With r2SCAN with spin–orbit coupling, we obtain for orthorhombic Cs2Pd3S4 (Fmmm) (remark: The undoped crystal's own electrons and holes change the coefficient by 10 μV/K or more up to 10¹⁸ per cm³ at 900 K, and the second set's often at heavier doping and lower temperature too. Those values hang on the gap, and on giving electrons and holes the same relaxation time. r2SCAN usually makes a gap too narrow. HSE06 gives these bands a gap of 2.35 eV) a ni at 900 K of 9.7e+16 per cm³. Calculations on conduction electrons in chalcopyrite MgSiAs2 with r2SCAN with spin–orbit coupling yield a maximum PF/τ at 300 K of 7.4 ×10¹⁰ W/(m K² s), a maximum PF/τ at 600 K of 26 ×10¹⁰ W/(m K² s) and a maximum PF/τ at 900 K of 53 ×10¹⁰ W/(m K² s). With HSE06 with spin–orbit coupling, we obtain for hole carriers in rutile SnO2 (P4_2/mnm) a Seebeck coefficient at 300 K and a carrier concentration of 1e+18 cm⁻³ of 538 μV/K, a Seebeck coefficient at 300 K and a carrier concentration of 1e+19 cm⁻³ of 342 μV/K, a Seebeck coefficient at 300 K and a carrier concentration of 1e+20 cm⁻³ of 162 μV/K and a Seebeck coefficient at 300 K and a carrier concentration of 1e+21 cm⁻³ of 52 μV/K. Calculations on triclinic Au2SnF8 (P-1) (temperature: 300 K) with r2SCAN+rVV10 yield a 50% quantile of the κL-weighted phonon frequency distribution for a 100 nm grain size of 43 1/cm and a 90% quantile of the κL-weighted phonon frequency distribution for a 100 nm grain size of 229 1/cm. With r2SCAN+rVV10, we obtain for MnOSe (Pnma) an averaged Mn self-IFC of 262 N/m, an averaged O self-IFC of 177 N/m and an averaged Se self-IFC of 138 N/m. Calculations on HfV3O9 (Cc) with r2SCAN+U and HSE06 yield a single-crystal elastic constant C11 of 57.8 GPa, a single-crystal elastic constant C12 of 22.3 GPa, a single-crystal elastic constant C13 of 10.8 GPa, a single-crystal elastic constant C22 of 81.4 GPa, a single-crystal elastic constant C23 of 35.0 GPa and a single-crystal elastic constant C33 of 68.7 GPa. Calculations on orthorhombic HgZn3Se4 (Pmn2_1) (temperature: 300 K) with r2SCAN+rVV10 yield a size of cubic forces relative to harmonic forces in per cent for classical thermal motion of 23, a 4ph percentage of the scattering rate of heat-carrying modes of 19 and a percentage of lattice thermal conductivity from wave-like tunnelling of 6. With r2SCAN, we obtain for Ti2Ge3Si (Pmma) (at 600 K) (remark: metallic, and in good metals electrons carry most of the heat; by r2SCAN, their part is 31 W/(m K) at 300 K; the lattice part leaves out scattering by electrons, so may be too high) a phonon thermal conductivity (κph) of 6.4 W/m-K, an isotopically pure κph of 6.6 W/m-K, a lattice thermal conductivity κL for 100 nm grains of 4.8 W/m-K, a phonon thermal diffusivity Dph of 2.5 mm²/s, an isochoric heat capacity per unit volume of 2.59 MJ/(m³ K) and a heat-capacity-weighted anharmonic phonon linewidth as a percentage of frequency of 1.5. With HSE06 with spin–orbit coupling, we obtain for electrons in Cu2CrS4 (I-42m) a maximum PF/τ at 300 K of 13 ×10¹⁰ W/(m K² s), a maximum PF/τ at 600 K of 30 ×10¹⁰ W/(m K² s) and a maximum PF/τ at 900 K of 37 ×10¹⁰ W/(m K² s). Calculations on conduction electrons in monoclinic Rb6Si2O7 (P2_1/c) with HSE06 with spin–orbit coupling yield a maximum PF/τ at 300 K of 2.7 ×10¹⁰ W/(m K² s), a maximum PF/τ at 600 K of 7.5 ×10¹⁰ W/(m K² s) and a maximum PF/τ at 900 K of 14 ×10¹⁰ W/(m K² s). With r2SCAN, we obtain for TbAl2Si2 (P-3m1) a ρ(300 K) of 15 uOhm cm. Calculations on VMoO5 (P4/n) (at 300 K) with r2SCAN+U+rVV10 yield a phonon thermal conductivity (κph) of 5.7 W/m-K, an isotopically pure κph of 5.8 W/m-K, a lattice thermal conductivity κL for 100 nm grains of 4.1 W/m-K, a phonon thermal diffusivity Dph of 2.4 mm²/s, an isochoric heat capacity per unit volume of 2.37 MJ/(m³ K) and a heat-capacity-weighted anharmonic phonon linewidth as a percentage of frequency of 1.8. Calculations on HoOF (R-3m) with r2SCAN yield a centre of the most intense infrared absorption band of 222 1/cm, an intensity of the strongest IR band of 543 km/mol, a total IR intensity of 1498 km/mol and a maximum polar LO phonon wavenumber of 588 1/cm. Calculations on CdI2-type ZrTe2 with PBEsol with spin–orbit coupling yield a (1/ρ)(dρ/dT) at 300 K of 0.35 % per K, a ρ(77 K) of 11 uOhm cm, a current-weighted MFP at 300 K of 5.8 nm, a τ_Drude (300 K) of 9.5 fs, an electronic part of the thermal conductivity at 300 K derived from the electrical resistivity via the W–F law of 13 W/m-K and an unscreened plasma energy ħω_pl of 3.0 eV. With r2SCAN+rVV10, we obtain for orthorhombic Sn(SCN)F (Pnma) a Δa/a0 in percent at a ΔV/V0 of 1% of 0.02, an axial strain εb (%) at a volume strain of 1% of 0.19 and a linear strain along c (%) per 1% increase in volume of 0.79. With r2SCAN, we obtain for monoclinic NiHf2S4 (Cm) (temperature: 600 K) a phonon thermal conductivity (κph) of 4.2 W/m-K, an isotopically pure κph of 4.2 W/m-K, a lattice thermal conductivity κL for 100 nm grains of 2.6 W/m-K, a phonon thermal diffusivity Dph of 2.0 mm²/s, an isochoric heat capacity per unit volume of 2.12 MJ/(m³ K) and a heat-capacity-weighted anharmonic phonon linewidth as a percentage of frequency of 4.1. Calculations on Tl2MoCl6 (I4/mmm) with r2SCAN+U+rVV10 (remark: has imaginary modes; without LO-TO splitting) yield an ω_max(Γ) of 346 1/cm. With r2SCAN+rVV10, we obtain for monoclinic C3H3KO3 (P2_1/c) (remark: without LO-TO splitting) an ω_max(Γ) of 3134 1/cm. With r2SCAN, we obtain for monoclinic Ca2YSbO6 (Pc) (temperature: 300 K) a wavenumber below which vibrational modes carry 50% of the heat current of 74 1/cm and a wavenumber below which vibrational modes carry 90% of the heat current of 354 1/cm. Calculations on InAsS3 (Cmc21) with r2SCAN with spin–orbit coupling (remark: The undoped crystal's own electrons and holes change the coefficient by 10 μV/K or more up to 10¹⁸ per cm³ at 900 K, and the second set's often at heavier doping and lower temperature too. Those values hang on the gap, and on giving electrons and holes the same relaxation time. r2SCAN usually makes a gap too narrow. HSE06 gives these bands a gap of 1.48 eV) yield a Seebeck tensor component Saa at 600 K without doping of -315 μV/K, a Seebeck tensor component Saa at 900 K without doping of -222 μV/K, a Seebeck coefficient along b at zero doping and T = 600 K of -984 μV/K, a Seebeck coefficient along b at zero doping and T = 900 K of -664 μV/K, an intrinsic Seebeck coefficient along the c axis at 600 K of 414 μV/K and an intrinsic Seebeck coefficient along the c axis at 900 K of 244 μV/K. With r2SCAN, we obtain for cubic NbNiIn (F-43m) (temperature: 300 K) a 50% quantile of the κL-weighted phonon frequency distribution for a 100 nm grain size of 100 1/cm and a 90% quantile of the κL-weighted phonon frequency distribution for a 100 nm grain size of 181 1/cm. Calculations on monoclinic FeAs4 (C2/m) with r2SCAN yield an rms displacement of Fe along the a axis at 298 K of 0.059 Å, a r.m.s. amplitude of vibration of iron parallel to the b axis at 298 K of 0.060 Å, an rms displacement of Fe along c at 298 K of 0.058 Å, an rms displacement of As along the a axis at 298 K of 0.064 Å, a r.m.s. amplitude of vibration of arsenic parallel to the b axis at 298 K of 0.069 Å and an rms displacement of As along c at 298 K of 0.068 Å. Calculations on β-CoSn3 with r2SCAN yield a highest lattice vibrational frequency of 207 1/cm. With HSE06 with spin–orbit coupling, we obtain for conduction electrons in orthorhombic BaBi2O5 (Cmcm) a Seebeck coefficient at 300 K and a carrier concentration of 1e+18 cm⁻³ of -13 μV/K, a Seebeck coefficient at 300 K and a carrier concentration of 1e+19 cm⁻³ of -44 μV/K, a Seebeck coefficient at 300 K and a carrier concentration of 1e+20 cm⁻³ of -75 μV/K and a Seebeck coefficient at 300 K and a carrier concentration of 1e+21 cm⁻³ of -15 μV/K. With r2SCAN, we obtain for RbSbB2O6 (Cc) a shortest B–O bond length of 1.35 Å, a shortest Sb–O bond length of 1.95 Å and a shortest Rb–O bond length of 2.80 Å. With r2SCAN+rVV10, we obtain for orthorhombic SiSeS (Cmmm) a F_vib(50 K) of 48 meV atom⁻¹, a F_vib(100 K) of 44 meV atom⁻¹, a F_vib(200 K) of 28 meV atom⁻¹, a F_vib(298 K) of 3 meV atom⁻¹, a F_vib(600 K) of -113 meV atom⁻¹ and a F_vib(1000 K) of -324 meV atom⁻¹. Calculations on tetragonal Hg2GeSe4 (I-4) with r2SCAN+rVV10 and r2SCAN yield a frequency of the most intense Raman mode of 136 1/cm, an integrated intensity of the strongest Raman line as a percentage of the total of 37, a differential Raman cross section per unit volume of the strongest line of 13000 ×10⁻⁹ per cm per sr, a total Raman scattering efficiency of 36000 ×10⁻⁹ per cm per sr and an average ion-clamped dielectric constant of 9.42. With r2SCAN, we obtain for trigonal CaTiTeO6 (P312) a maximum polar LO phonon wavenumber of 747 1/cm. Calculations on Bi2AsS2 (C2/m) (at 600 K) with r2SCAN+rVV10 yield a median group velocity vg of the heat carriers in the direction of maximum thermal conductivity of 1.3 km s⁻¹ and a median lifetime of phonons carrying heat along the best-conducting direction of 5.6 ps. Calculations on rhombohedral MgCdO2 (R-3m) with r2SCAN yield a specific heat at constant volume at 298 K of 0.489 J/(g K). With HSE06, we obtain for orthorhombic Mg2InVN4 (Pmn2_1) an ε_inf of 5.50, a n of 2.34, a n_max − n_min of 0.247, a sub-gap reflectivity R of 0.162 and an optical polarizability of 14.7 Å³ per formula unit. Calculations on cubic TiPtSi (F-43m) with r2SCAN (remark: signs depend on the cell's orientation) yield an e14 component of the piezoelectric stress tensor of 0.30 C/m².